Computed values

When Zn3(TeO3)2Cl2 (C2/m) is calculated with r²SCAN+rVV10, the electric field gradient Vzz at Te is -45.6 ×10²¹ V/m², the EFG asymmetry (Te) is 0.19, the electric field gradient Vzz at Cl is 5.25 ×10²¹ V/m², the EFG asymmetry (Cl) is 0.03, the magnitude of e²qQ/h at the Cl site is 10.4 MHz and the highest pure quadrupole resonance frequency of chlorine is 5.18 MHz. When RbYCuBr5 (C2/c) is calculated with r²SCAN+rVV10, the electric field gradient Vzz at Rb is 4.44 ×10²¹ V/m², the EFG asymmetry (Rb) is 0.31, the magnitude of e²qQ/h at the Rb site is 14.3 MHz, the highest pure quadrupole resonance frequency of rubidium is 7.29 MHz, the electric field gradient Vzz at Y is -1.72 ×10²¹ V/m² and the EFG asymmetry (Y) is 0.94. When triclinic RbSbSeS (P-1, No. 2) is calculated with r²SCAN+rVV10, the electric field gradient Vzz at Rb is 3.35 ×10²¹ V/m², the EFG asymmetry (Rb) is 0.12, the magnitude of e²qQ/h at the Rb site is 10.8 MHz, the highest pure quadrupole resonance frequency of rubidium is 5.42 MHz, the electric field gradient Vzz at Sb is -23.9 ×10²¹ V/m² and the EFG asymmetry (Sb) is 0.73. We ran r²SCAN on orthorhombic Au2Rb6S (Pnnm, No. 58) and found that its electric field gradient Vzz at S is 0.78 ×10²¹ V/m², its EFG asymmetry (S) is 0.20, its magnitude of e²qQ/h at the S site is 1.30 MHz and its highest pure quadrupole resonance frequency of sulfur is 0.655 MHz.